Computed values

clean Al(111) surface, surface Al atom (bonded to 8 Al, and to Sn of the adsorbate; 0.1 Å above the adsorbate-free surface's top heavy atom; one of 2 alike) beside reacted Sn(NMe2)4 (split into C6H18N3Sn (on Al) and C2H6N (on Al)), coverage 0.91 per nm²
functional: r²SCAN+rVV10
remark: other products may be lower
shortest bond length Al-Al: 2.77 Å
longest bond length Al-Al: 2.99 Å
bond length Al-Sn (to the adsorbate): 2.77 Å